t-ZrO₂, In atom occupying a Zr lattice site by DD-RSH-CAM (remark: this charge state isn't settled) -> distance of the In atom from the lattice site, charge +1 0.13 Å